Crystal; Space group; System; Method; Remark; Result; lab value
LiNbO3-type ZnTiO3; R3c, #161; Si-for-Zn substitution, 1 in 8; HSE06; -; "calculated widest gap near the Fermi level 3.552 eV; calculated gap between filled and empty levels 0.000 eV; net spin moment of the cell 2 μB; largest spin moment on one atom 0.396 μB"; undoped ZnTiO3 (R-3): band gap = 3.06 eV
In4Ga4SSe7; P1; neutral Se interstitial, 32-atom cell; HSE06+D3(BJ); -; "calculated widest gap near the Fermi level 1.261 eV; calculated gap between filled and empty levels 1.261 eV"; -
O2 Si1; Cc, #9; -; r2SCAN+D3(BJ)-ATM; -; "calculated widest gap near the Fermi level 6.414 eV; calculated gap between filled and empty levels 6.414 eV"; O2 Si1 (amorphous, fused silica): band gap = 9.0 eV (298 K)
Ta3NbO10; Cm; -; TASK; -; "calculated widest gap near the Fermi level 2.863 eV; calculated gap between filled and empty levels 2.863 eV"; -
Ag1 In2 Na1 Te4; I-4, #82; Cd-for-Ag substitution, 1 in 4; HSE06; -; "calculated widest gap near the Fermi level 1.224 eV; calculated gap between filled and empty levels 0.000 eV"; -
ordered PbSnSe0.5Te1.5; P1, #1; neutral antisite Se on the Te sublattice (site 1 of 3), 32-atom cell; HSE06; -; "calculated widest gap near the Fermi level 0.539 eV; calculated gap between filled and empty levels 0.539 eV"; -
AgHgSBr; Pmma; Te substituting for S, 1 in 8; HSE06; -; "calculated widest gap near the Fermi level 2.174 eV; calculated gap between filled and empty levels 2.174 eV"; -
Ge2Sb4S3Te5; Cm; -; B3PW91; doubtful; "calculated widest gap near the Fermi level 0.423 eV; calculated gap between filled and empty levels 0.423 eV"; -